Calculated properties

r²SCAN on HSE06 geometries predicts that the point defect Ni_Ti in anatase TiO2 (Q = +1, S = 1/2, point group ~Cs) (remark: a lower, rearranged state exists) has a net spin magnetization summed over all Ni sites of 0.02 electrons, a net spin magnetization summed over all O sites of 1.02 electrons and a net spin magnetization summed over all Ti sites of -0.03 electrons.
G0W0@ωB97X-D3(BJ)//ωB97X-D3(BJ) gives gaseous CoCp(C2H4) (name: (cyclopentadienyl)(ethylene)cobalt) (remark: not checked against measurements) an electron binding energy of occupied level 19, numbered downward from the highest with degenerate levels taken together of 14.7 eV, an electron binding energy of occupied level 20, numbered downward from the highest with degenerate levels taken together of 14.7 eV, an electron binding energy of occupied level 21, numbered downward from the highest with degenerate levels taken together of 16.0 eV, an electron binding energy of occupied level 22, numbered downward from the highest with degenerate levels taken together of 17.2 eV, an electron binding energy of occupied level 23, numbered downward from the highest with degenerate levels taken together of 17.7 eV and an electron binding energy of occupied level 24, numbered downward from the highest with degenerate levels taken together of 19.4 eV.